{"compound": "trigonal Zn₅MgS₅Se", "space_group": "P3m1, trigonal", "system": "neutral Zn-on-Mg antisite defect (ZnMg), vs. pure elements, 48 atoms/cell", "method": "r2SCAN+rVV10", "formation energy E_f [eV]": 1.29}
{"compound": "rhombohedral MnBi₂ZnO₆", "space_group": "R3, rhombohedral", "system": "neutral missing O atom (VO) (3-fold site), supercell size: 30 atoms", "method": "PBEsol+DMFT", "largest lasting magnetic moment of any d shell in the paramagnetic regime [Bohr magnetons]": 3.587, "largest instantaneous d-shell magnetic moment [Bohr magnetons]": 3.728}
{"compound": "Hf3Zr2Mn", "space_group": "Cmmm", "system": "(100) surface, 4.9 Å film", "method": "DFT (LDA)", "remark": "doubtful: it includes the strain energy of another functional's geometry", "surface formation energy [J/m^2]": 1.69}
{"compound": "hexagonal Ru₂Ba₃NaO₉", "space_group": "P6₃/mmc, hexagonal", "system": "substitutional Mn on the Ru site (MnRu), on 1 of 4 sublattice sites", "method": "DFT-HSE06", "remark": "not the ground state; doubtful: it includes the strain energy of another functional's geometry", "substitution energy [eV]": -0.37}
{"compound": "monoclinic ordered In₀.₆₂₅Ga₀.₃₇₅As", "space_group": "Pm, monoclinic", "system": "substitutional Sn on the As site (SnAs) (site 4 of 8), on 1 of 16 sublattice sites", "method": "DFT-HSE06", "calculated occupied-unoccupied gap [eV]": 0.000}
{"compound": "hcp erbium", "lab value": "ordered moment = 9 μB (hcp, for Er, neutron diffraction)", "method": "PBEsol+SOC", "electronic DOS in a window of about ±0.2 eV centered on the Fermi energy [states/eV per atom]": 7.015, "max. atomic spin moment ms [Bohr magnetons]": 2.244, "magnitude of the largest atomic orbital magnetic moment [Bohr magnetons]": 3.615}
{"compound": "IrGa2O6", "system": "(010) film, about 10 Å thick (on the ordered crystal's own axes), with S for the outermost O", "method": "DFT-PBEsol", "electronic DOS in a window of about ±0.2 eV centered on the Fermi energy [states/eV per atom]": 0.550, "spin polarisation near the Fermi level [%]": 0.10, "max. atomic spin moment ms [Bohr magnetons]": 0.091}
{"compound": "trigonal RbGeVCl₆", "space_group": "P312, trigonal", "method": "DFT-r2SCAN", "elastic stiffness coefficient c11 [GPa]": 32.07, "elastic stiffness coefficient c12 [GPa]": 25.53, "elastic stiffness coefficient c13 [GPa]": 11.25, "elastic stiffness coefficient c33 [GPa]": 18.80, "elastic stiffness coefficient c44 [GPa]": -1155, "max. atomic spin moment ms [Bohr magnetons]": 2.082}
{"compound": "monoclinic W₄NbS₈Se₂", "space_group": "Cm, monoclinic", "system": "nanosheet, 1L nanosheet", "method": "DFT-r2SCAN", "remark": "doubtful: it includes the strain energy of another functional's geometry", "E_f [eV atom⁻¹]": -0.91}
{"compound": "orthorhombic TiW₂HfO₈", "space_group": "Imm2, orthorhombic", "method": "vdW-DF3-opt2", "electronic DOS in a window of about ±0.4 eV centered on the Fermi energy [states/eV per atom]": 0.421}
{"compound": "zinc-blende AlP", "space_group": "F-43m", "system": "Pd substituting for Al, 1 in 27", "method": "r2SCAN+D3(BJ)-ATM", "remark": "doubtful: it includes the strain energy of another functional's geometry", "substitution energy [eV]": 2.74}
{"compound": "tetragonal RuTiBa₂O₆", "space_group": "I4/mmm, tetragonal", "method": "DFT-HSE06", "max. atomic spin moment ms [Bohr magnetons]": 1.478}
{"compound": "hexagonal Ta₄SrO₁₁", "space_group": "P6₃22, hexagonal", "system": "substitutional Pb on the Ta site (PbTa) (site 2 of 2), on 1 of 8 sublattice sites", "method": "DFT-HSE06", "remark": "doubtful", "cell spin magnetic moment [Bohr magnetons]": 0.500, "max. atomic spin moment ms [Bohr magnetons]": 0.065}
{"compound": "orthorhombic Al₄CoTi(0 1 0) surface", "space_group": "Amm2, orthorhombic", "system": "d_slab = 5.9 Å", "method": "DFT-PBEsol", "electronic DOS in a window of about ±0.2 eV centered on the Fermi energy [states/eV per atom]": 0.880}
{"compound": "HfPtSe2Te2", "space_group": "P-3m1", "method": "HSE12", "electronic DOS in a window of about ±0.4 eV centered on the Fermi energy [states/eV per atom]": 0.090}
{"compound": "Rh4PtGa5", "space_group": "P4/mmm", "system": "(110) surface, 8.3 Å film", "method": "HISS", "electronic DOS in a window of about ±0.2 eV centered on the Fermi energy [states/eV per atom]": 0.298}